Calculated properties

zinc blende aluminum arsenide (F-43m, no. 216), (111) in-plane biaxial strain of +2%, no out-of-plane cell relaxation
functional: DFT (r2SCAN)
average nearest-neighbor distance ⟨dNN⟩: 2.475 angstrom
minimum first-shell distance around As: 2.475 angstrom
maximum distance from As to its first-shell neighbors: 2.497 angstrom

LaPd₂Sb (R-3m, no. 166)
functional: PET-OMAD-S (machine-learned potential)
V/N: 21.8 Å³ per atom